When an In atom (bonded to 6 O; to 4 O without the defect; 3.00 Å from the defect) at interstitial H (charge +1; as a hydroxyl; nearest metals Zn at 2.4 Å, Zn at 2.6 Å, In at 2.7 Å, Ga at 3.0 Å and In at 3.0 Å) in amorphous InGaZnO4 (cooled at 270 K/ps) is calculated with DFT-r2SCAN (remark: not checked against measurements; a learned potential made the glass; includes a lasting rearrangement of the glass; without the cell's charged background, about 0.2 eV higher per unit of positive charge; with the core hole its sign may differ), the In 1s binding energy shift without final-state effects, relative to the In average in the defect-free film is -0.40 eV and the initial-state ΔBE(In 1s) vs. the same atom without the defect is -0.14 eV.